Ag3Se2 in P-42_1m, no. 113 / DFT (r2SCAN) / V/N 23.0 Å³/atom
Bi2CoNiO6 in P4mm / SevenNet-0 (machine-learned potential) / V/N 12.6 Å³/atom
Hf3ZrO8 in Pmm2 / DFT (PBE) / V/N 11.4 Å³/atom
Sr3Hf2SnO9 in P4/mmm, at 7.5 GPa / DFT (r2SCAN) / V/N 13.2 Å³/atom
Pb3SnRu2O9 in P4/mmm, no. 123 / SevenNet-0 (machine-learned potential) / V/N 13.3 Å³/atom
Ru2PtAg in P3m1 / PET-MAD-S 1.6 (machine-learned potential) / V/N 14.8 Å³/atom
Cd2Hg2Cl3I5 in Pmm2, +2% biaxial strain in the (001) plane / PET-OMAD-S+D3(BJ) (machine-learned potential) (remark: doubtful: it relaxed to a cell whose proportions differ from the given one's by over 8%) / V/N 32.0 Å³/atom
CoNiCu in P3m1, no. 156, -3% uniaxial strain along [1-100] / EAM (force field) / V/N 11.1 Å³/atom